Simulation summary

When a neutral Sn monovacancy in Ni3InSn2 (P6/mmm, No. 191) (36-atom cell, μ_i = μ_i(pure element)) is calculated with r2SCAN+SOC, the defect formation energy is 2.09 eV. When a neutral Al-on-Ag antisite defect in VAgAl2 (P4/mmm, No. 123) (32-atom cell, μ_i = μ_i(pure element)) is calculated with SevenNet-0 (machine-learned potential), the defect formation energy is 0.21 eV. When a neutral La monovacancy (site 5 of 5) in La12In3Al (P4/mmm, No. 123) (32-atom cell, μ_i = μ_i(pure element)) is calculated with PET-OMat-S (machine-learned potential), the defect formation energy is 1.18 eV. When a neutral O vacancy (next to 1 Mo and 1 V) in VNbMo2O10 (P4mm) (28-atom cell, from the pure elements) is calculated with LDA (remark: doubtful: it includes the strain energy of another functional's geometry), the defect formation energy is 3.68 eV.